Simulation summary

HSE predicts that a scandium substitutional on lithium (Sc(Li)) in ferroelectric LiTaO3 (remark: this charge state isn't settled) has a r_min(Sc–O), charge state q = +2 of 2.04 Å and a scandium displacement from the lattice site in the +2 charge state of 0.02 Å.